Calculated properties

1. K1 S1 Sc1 Te1 (C2/m, #12): r2SCAN meta-GGA (remark: doubtful: the cells may differ in a second way, such as a distortion that only some of them made, so their differences needn't come from the stated change) bulk elastic modulus 34 GPa
2. Hf4Ta4MnRu7 (P-43m): SevenNet-l3i5 (machine-learned potential) bulk elastic modulus 223 GPa